crystal & symmetry & case & theory & formation energy [eV per atom] \\
\hline
ordered Mg$_{0.9375}$Zn$_{0.0625}$S & Im$\bar{3}$m, #229 & - & r²SCAN & -1.61 \\
Zr$_6$Al$_2$O & Fm$\bar{3}$m, #225 & - & r²SCAN & -0.87 \\
Nb$_5$S$_8$F$_2$ & R3m, #160 & - & r2SCAN+rVV10 & -1.59 \\
Mg$_4$Zn$_4$Sn$_7$As$_{16}$ & P$\bar{4}$, #81 & - & r2SCAN+rVV10 & -0.20 \\
La$_5$Ti$_2$O$_{12}$ & C2/m, #12 & - & r²SCAN & -3.52 \\
LiTiV$_2$F$_{15}$ & R3c, #161 & treated as non-magnetic & r2SCAN+U+rVV10 & -3.02 \\
TaMoC2 & P63/mmc & - & r²SCAN & -0.20 \\
Li$_3$Ni$_2$Ga$_3$ & R$\bar{3}$m, #166 & - & r²SCAN & -0.34 \\